First-principles data

Q: What does PBE+D3(BJ) give for trigonal MoWSe3Te in P3m1 (-3.6% biaxial strain in the (0001) plane)?
A: The strain energy Es is 38.77 meV per atom and the average in-plane stress (σxx + σyy)/2 (tensile > 0) is -8.731 GPa.

Q: What does GGA-PBE give for tetragonal PbTiO3 in P4mm (+0.75% uniaxial strain along [110])?
A: The strain energy Es is 0.401 meV per atom and the uniaxial stress σ (positive in tension) is 1.231 GPa.

Q: What does GFN1-xTB (tight binding) give for monoclinic GaIn3N4 in Pm (+0.8% uniaxial strain along [010])?
A: The strain energy Es is 0.304 meV per atom and the uniaxial stress σ (positive in tension) is 0.742 GPa.

Q: What does GGA-PBEsol give for B1 YN (-3% uniaxial strain along [110])?
A: The strain energy Es is 12.99 meV per atom and the uniaxial stress σ (positive in tension) is -9.783 GPa.

Q: What does GGA-PBE give for WVS2Te2 in P3m1 (+4.5% biaxial strain in the (0001) plane) (remark: doubtful: it includes the strain energy of another functional's geometry)?
A: The strain energy Es is 2.960 meV per atom.

Task: estimate the MACE-MPA-0 (machine-learned potential) result for monoclinic Zn2As2O7 in C2/m (-2.4% biaxial strain in the (010) plane).
Answer: strain energy Es 6.611 meV per atom and average in-plane stress (σxx + σyy)/2 (tensile > 0) -3.468 GPa

Task: estimate the LDA result for HgO in P3221 (+1.5% biaxial strain in the (0001) plane, other dimensions held).
Answer: strain energy Es 2.076 meV per atom and average in-plane stress (σxx + σyy)/2 (tensile > 0) 1.402 GPa

Q: What does rigid-ion Morse (force field) give for tetragonal TiBaO3 (+2% biaxial strain in the (001) plane) (remark: doubtful)?
A: The strain energy Es is 6.226 meV per atom and the average in-plane stress (σxx + σyy)/2 (tensile > 0) is 3.798 GPa.

Q: What does MACE-MPA-0+D3(BJ) (machine-learned potential) give for trigonal SnHfSSe3 in P3m1 (+2% biaxial strain in the (0001) plane)?
A: The strain energy Es is 7.647 meV per atom and the average in-plane stress (σxx + σyy)/2 (tensile > 0) is 2.382 GPa.

Task: estimate the MACE-MPA-0 (machine-learned potential) result for CoNi2Cu in P2/m (-0.8% uniaxial strain along [010]).
Answer: strain energy Es 0.579 meV per atom and uniaxial stress σ (positive in tension) -2.105 GPa

Task: estimate the Tersoff (force field) result for GeSi9 in R3m (+1% uniaxial strain along [1-100]).
Answer: strain energy Es 0.886 meV per atom and uniaxial stress σ (positive in tension) 1.403 GPa

Task: estimate the PET-OMat-S (machine-learned potential) result for B2 MnNi in Pm-3m (-1% biaxial strain in the (001) plane).
Answer: strain energy Es 0.468 meV per atom and average in-plane stress (σxx + σyy)/2 (tensile > 0) -0.609 GPa

Q: What does GGA-PBE give for rhombohedral Ga2InSc2N5 in R-3m (+1.5% biaxial strain in the (0001) plane)?
A: The strain energy Es is 6.687 meV per atom and the average in-plane stress (σxx + σyy)/2 (tensile > 0) is 6.384 GPa.

Q: What does PET-MAD-S 1.6 (machine-learned potential) give for rhombohedral Nb3Ta4C7 in R-3m (-1.5% biaxial strain in the (0001) plane)?
A: The strain energy Es is 5.373 meV per atom and the average in-plane stress (σxx + σyy)/2 (tensile > 0) is -5.298 GPa.

Q: What does MEAM (force field) give for hexagonal PdCo in P-6m2 (-1.2% uniaxial strain along [11-20])?
A: The strain energy Es is 1.197 meV per atom and the uniaxial stress σ (positive in tension) is -2.491 GPa.

Q: What does PET-MAD-S 1.6 (machine-learned potential) give for tetragonal Rb4HCl3 in P4/mmm (-1.5% biaxial strain in the (100) plane, other dimensions held)?
A: The strain energy Es is 1.870 meV per atom and the average in-plane stress (σxx + σyy)/2 (tensile > 0) is -0.589 GPa.

Task: estimate the SevenNet-l3i5 (machine-learned potential) result for SrHfCu10 in P6/mmm (+0.75% biaxial strain in the (10-10) plane).
Answer: strain energy Es 0.813 meV per atom and average in-plane stress (σxx + σyy)/2 (tensile > 0) 1.141 GPa

Task: estimate the SevenNet-l3i5 (machine-learned potential) result for tetragonal Ni3Co3Sb2 in P4mm (+1% uniaxial strain along [100]).
Answer: strain energy Es 0.555 meV per atom and uniaxial stress σ (positive in tension) 1.382 GPa

Task: estimate the PBE+D3(BJ) result for monoclinic SbGaSe2Te in Pm (+4.5% uniaxial strain along [100], other dimensions held) (remark: doubtful).
Answer: strain energy Es 0.692 meV per atom

Task: estimate the MACE-MPA-0 (machine-learned potential) result for Pb2ZrSnO6 in Amm2 (+1% biaxial strain in the (001) plane).
Answer: strain energy Es 1.867 meV per atom and average in-plane stress (σxx + σyy)/2 (tensile > 0) 2.017 GPa

Q: What does GFN1-xTB (tight binding) give for ZrTi3N4 in C2/m (+3% biaxial strain in the (010) plane)?
A: The strain energy Es is 22.68 meV per atom and the average in-plane stress (σxx + σyy)/2 (tensile > 0) is 12.15 GPa.

Q: What does PET-OMAD-S (machine-learned potential) give for hexagonal AlInTi4N2 in P-6m2 (-2.4% biaxial strain in the (11-20) plane)?
A: The strain energy Es is 14.89 meV per atom and the average in-plane stress (σxx + σyy)/2 (tensile > 0) is -7.619 GPa.

Q: What does PET-MAD-S 1.6 (machine-learned potential) give for an ultrathin sheet of SnZrS4 (+0.8% uniaxial strain in its plane, at right angles to a shortest lattice vector)?
A: The strain energy Es is 0.545 meV per atom and the in-plane uniaxial stress (+ tensile, − compressive) is 0.514 N/m.

Q: What does PET-OMAD-S (machine-learned potential) give for orthorhombic CdMgSSe in Pmm2 (-3% biaxial strain in the (001) plane, other dimensions held)?
A: The strain energy Es is 17.10 meV per atom and the average in-plane stress (σxx + σyy)/2 (tensile > 0) is -3.851 GPa.

Q: What does SevenNet-l3i5 (machine-learned potential) give for HfO2 in P42/nmc (+1.6% biaxial strain in the (001) plane, other dimensions held)?
A: The strain energy Es is 10.33 meV per atom and the average in-plane stress (σxx + σyy)/2 (tensile > 0) is 8.961 GPa.

Q: What does r²SCAN give for orthorhombic Ca3GeS in Imma (-4.5% uniaxial strain along [010], other dimensions held)?
A: The strain energy Es is 11.80 meV per atom and the uniaxial stress σ (positive in tension) is -3.162 GPa.

Task: estimate the MEAM (force field) result for 3C-AlN (+1.5% biaxial strain in the (111) plane).
Answer: strain energy Es 5.322 meV per atom and average in-plane stress (σxx + σyy)/2 (tensile > 0) 5.348 GPa

Task: estimate the MACE-MPA-0 (machine-learned potential) result for monoclinic Sn2Ni3Sb2 in C2/m (-3% uniaxial strain along [001]).
Answer: strain energy Es 4.965 meV per atom and uniaxial stress σ (positive in tension) -2.911 GPa

Task: estimate the SevenNet-0 (machine-learned potential) result for trigonal Al2AsP in P3m1 (+3% biaxial strain in the (10-10) plane).
Answer: strain energy Es 16.92 meV per atom and average in-plane stress (σxx + σyy)/2 (tensile > 0) 4.025 GPa

Q: What does CHGNet 0.3.0 (machine-learned potential) give for an ultrathin sheet of SnSSe (+1.5% uniaxial strain in its plane, at right angles to a shortest lattice vector, other dimensions held)?
A: The strain energy Es is 0.547 meV per atom and the in-plane uniaxial stress (+ tensile, − compressive) is 0.300 N/m.

Task: estimate the GGA-PBEsol result for trigonal ZnMgO2 in P3m1 (-2.25% biaxial strain in the (0001) plane, other dimensions held).
Answer: strain energy Es 12.90 meV per atom and average in-plane stress (σxx + σyy)/2 (tensile > 0) -7.763 GPa

Task: estimate the LDA result for trigonal SiO2 in P3121 (+1.2% biaxial strain in the (0001) plane).
Answer: strain energy Es 0.496 meV per atom and average in-plane stress (σxx + σyy)/2 (tensile > 0) 0.920 GPa